(001)-oriented BaIr2 surface (P4332, cubic), 10.0 Å film
functional: HSE06 hybrid DFT
density of states within about 0.2 eV of the Fermi level: 0.402 states/eV per atom